DFT results

tetragonal CuAuSn(001) surface (I4/mmm), 13.0 Å thin film | PBEsol | WF 4.49 eV
BiSbSe2I2 (Pmc21) | PBE+D3(BJ) | cell parameter a 4.158 Å | length of lattice vector b 10.46 Å | lattice parameter c 8.644 Å | density ρ 6.559 g cm⁻³ | mean nearest-neighbor separation 2.869 Å | average layer spacing d_avg 10.46 Å
InBi, (100) film, about 12 Å thick, with Sb for the outermost Bi | PBE (remark: doubtful) | density of states within about 0.2 eV of the Fermi energy 0.423 states/eV per atom
MoWSi4 (Cmmm) | r2SCAN (remark: doubtful) | density of states within about 0.2 eV of the Fermi energy 0.070 states/eV per atom
HfZrO4 (Pmmn), (010) surface, 3.6 Å film | HSE03 | calculated band-gap energy 4.97 eV
orthorhombic PdNiGe2 (Pmn21) | SevenNet-l3i5 (machine-learned potential) (remark: without LO-TO splitting) | highest-frequency Γ mode without LO–TO splitting 241 cm-1
3C-silicon carbide(110) surface (F-43m), H-passivated thin film, t = 9.2 Å | optB88-vdW | electron affinity (EA) 3.13 eV
HfRh3 (Pm-3m) | r2SCAN | density of states within about 0.4 eV of the Fermi energy 0.798 states/eV per atom